Computed values

[r²SCAN shifted to the HSE06 gap] LaScO2Te in Cmcm: calculated excess of the optical onset over the energy gap = 0.48 eV, E_onset (direct absorption, α = 10/μm) = 2.80 eV, optical absorption coefficient for vertical transitions at a wavelength of 589 nm = 0.00 per μm, ideal PCE at 0.5 μm absorber thickness (direct transitions only) = 9.6 %
[r2SCAN meta-GGA] Gd3CO2 in Immm: volume per atom = 15 Å³ per atom